DFT results

At the r2SCAN+rVV10 level, a rhombohedral MoS2(0001)/InP(111)B stack shows a work per unit area to separate the interface into two free surfaces of 0.260 J/m², a shortest nearest-neighbour distance across the interface of 3.44 angstrom and an interface dipole (ID) of -0.0525 eV.